With rev-vdW-DF2//r²SCAN+rVV10, we obtain for the reaction NH2(surface) + 1/2 Cl2(g) → Cl(surface) + 1/2 N2(g) + H2(g) on GaN(101̄0) terminated by one NH₂ per top Ga and one H per top N, after NH₂→Cl substitution of 2.0 per nm² (cell area 0.99 nm²) (remark: not checked against measurements) a mean reaction energy (from zero up to this coverage) of -1.12 eV. With r²SCAN+rVV10, we obtain for the reaction 1/2 S2(g) → S(surface) on initially unpassivated, dimerized silicon (100) in the buckled p(2×2) structure, after adsorbing 3.4 sulfur atoms per nm² (cell area 1.18 nm²) (remark: this method missed its lab check on metals; a rebuilt layer, which a real surface needn't reach) a mean reaction energy (from zero up to this coverage) of -2.47 eV and a mean reaction energy (from 1.7 per nm² up to this coverage) of -2.39 eV. With RPBE//r²SCAN+rVV10, we obtain for the reaction HF(g) → HF(surface, split or whole) on rearranged bare monoclinic ZrO₂(001) after adsorption of 2.8 HF/nm² (cell area 1.07 nm²) (remark: not checked against measurements; a rebuilt layer, which a real surface needn't reach) a mean reaction energy (from zero up to this coverage) of -1.61 eV and a mean reaction energy (from 0.9 per nm² up to this coverage) of -1.41 eV. Calculations on the reaction O(surface) + F2(g) → 2 F(surface) + 1/2 O2(g) on hexagonal La₂O₃(0001), originally bare, after O-to-F substitution of 5.8 O per nm² at 2 F per replaced O (cell area 1.20 nm²) with rev-vdW-DF2//r²SCAN+rVV10 (remark: not checked against measurements; a rebuilt layer, which a real surface needn't reach; the slab may be too thin) yield a mean reaction energy (from zero up to this coverage) of -6.11 eV. With RPBE//r²SCAN+rVV10, we obtain for the reaction Cl(g) → Cl(surface) on initially bare Co(0001), after adsorbing 14.3 Cl per nm² (0.63 nm² cell) (remark: r2SCAN+rVV10 missed its lab check; a rebuilt layer, which a real surface needn't reach) a mean reaction energy (from zero up to this coverage) of -2.37 eV. With rev-vdW-DF2//r²SCAN+rVV10, we obtain for the reaction F(g) → F(surface) on Ag(111) surface carrying 3.5 adsorbed fluorine atoms per nm², with no termination before adsorption (cell area 0.86 nm²) (remark: r2SCAN+rVV10 missed its lab check) a mean reaction energy (from zero up to this coverage) of -3.71 eV. With rev-vdW-DF2//r²SCAN+rVV10, we obtain for the reaction Br(g) → Br(surface) on InP(110) surface carrying 10.9 adsorbed bromine atoms per nm², with no adsorbates beforehand (cell area 1.47 nm²) (remark: r2SCAN+rVV10 missed its lab check on metals; a rebuilt layer, which a real surface needn't reach) a mean reaction energy (from zero up to this coverage) of -2.54 eV. With r²SCAN+rVV10, we obtain for the reaction Cl(g) → Cl(surface) on Rh(111) surface carrying 4.0 adsorbed chlorine atoms per nm², with no termination before adsorption (cell area 0.75 nm²) (remark: this method missed its lab check; r2SCAN+rVV10's magnetism here may be an artefact) a mean reaction energy (from zero up to this coverage) of -3.75 eV. Calculations on the reaction F(g) → F(surface) on W(100) surface carrying 20.0 adsorbed fluorine atoms per nm², with no termination before adsorption (cell area 0.80 nm²) with RPBE//r²SCAN+rVV10 (remark: r2SCAN+rVV10 missed its lab check; a rebuilt layer, which a real surface needn't reach; r2SCAN+rVV10's magnetism here may be an artefact) yield a mean reaction energy (from zero up to this coverage) of -4.48 eV. With r²SCAN+rVV10, we obtain for the reaction HF(g) → HF(surface, split or whole) on 4H-SiC(000-1), with one H on each top C atom, after adsorbing 2.0 HF per nm² (0.98 nm² cell) (remark: this method missed its lab check on metals; a rebuilt layer, which a real surface needn't reach; on the hexagonally stacked one of this polytype's two terraces) a mean reaction energy (from zero up to this coverage) of -0.93 eV and a mean reaction energy (from 1.0 per nm² up to this coverage) of -0.91 eV. With r²SCAN+rVV10, we obtain for the reaction F(g) → F(surface) on Ru(101̄0) surface carrying 1.1 adsorbed fluorine atoms per nm², with no termination before adsorption (cell area 0.92 nm²) (remark: this method missed its lab check; r2SCAN+rVV10's magnetism here may be an artefact) a mean reaction energy (from zero up to this coverage) of -4.42 eV. With HSE06//r²SCAN+rVV10, we obtain for the reaction 1/2 Cl2(g) → Cl(surface) on pristine p(2×2)-reconstructed Si₀.₅Ge₀.₅(100) slab with tilted dimers after Cl adsorption at 9.8 per nm² (cell area 1.23 nm²) (remark: r2SCAN+rVV10 missed its lab check on metals; a rebuilt layer, which a real surface needn't reach; one random arrangement of the alloy) a mean reaction energy (from zero up to this coverage) of -2.01 eV and a mean reaction energy (from 8.2 per nm² up to this coverage) of -1.51 eV. With r²SCAN+rVV10, we obtain for the reaction OH(surface) + HCl(g) → Cl(surface) + H2O(g) on restructured, hydroxylated tetragonal-phase SrTiO₃(001) slab, SrO-terminated, with OH bridging pairs of Sr and lattice OH, 3.3 OH per square nanometre swapped for Cl (cell area 1.21 nm²) (remark: not checked against measurements) a mean reaction energy (from zero up to this coverage) of -0.97 eV and a mean reaction energy (from 1.7 per nm² up to this coverage) of -0.86 eV. Calculations on the reaction H(surface) + 1/2 Cl2(g) → Cl(surface) + 1/2 H2(g) on diamond(111), with one H on each top C atom, after replacing 9.1 H per nm² by Cl (cell area 0.88 nm²) with RPBE//r²SCAN+rVV10 (remark: r2SCAN+rVV10 missed its lab check on metals) yield a mean reaction energy (from zero up to this coverage) of 0.81 eV. Calculations on the reaction HF(g) → F(surface) + 1/2 H2(g) on Ir(100) surface carrying 10.2 adsorbed fluorine atoms per nm², with no termination before adsorption (cell area 1.18 nm²) with RPBE//r²SCAN+rVV10 (remark: r2SCAN+rVV10 missed its lab check) yield a mean reaction energy (from zero up to this coverage) of 0.52 eV. Calculations on the reaction O(g) → O(surface) on cubic-phase TaN (100) surface, bare before adsorption, with 20.8 × 10¹⁴ O atoms/cm² adsorbed (cell area 0.77 nm²) with r²SCAN+rVV10 (remark: not checked against measurements; a rebuilt layer, which a real surface needn't reach; r2SCAN+rVV10's magnetism here may be an artefact; the slab may be too thin; the starting surface has a lower form) yield a mean reaction energy (from zero up to this coverage) of -7.22 eV.